DFT results

compound  system  method  remark  summed infrared intensity of their stretches (before the step, field normal to the surface) [km/mol]
otherwise H-passivated (110) surface of Si  those unreacted Si-H bonds that were held in place (8 per cell) around the step Ge2H6(g) → GeH3* + GeH3* (at two bonded surface atoms (bare Si and bare Ge)), cell area 1.3 nm²  finite-field PBEsol  not checked against measurements; each bond is taken as a local mode  57